DFT results

Sc-site Si at the [001] symmetric tilt Σ5 (310) boundary in the L1₂ intermetallic Al₃Sc, Sc substitutional site, 1.9 Å off the boundary plane, 1 solute/1.06 nm² / r2SCAN (remark: not checked against measurements) / segregation energy E_seg (zero: solute substituting in bulk Al₃Sc, negative: bound) -0.93 eV
Cu substituting for Sc at the coincidence interface of Al₃Sc(111) with N-terminated TiN(111), areal solute density 1/0.87 nm⁻², commensurate 1:4 surface cells, θ = 0°, ε(TiN) = -3.4%, -3.4% / PBEsol (remark: not checked against measurements; an idealized interface, with no sites tried inside the TiN) / minimum segregation energy over all sites, relative to a substitutional site in bulk Al₃Sc (negative if bound) -0.44 eV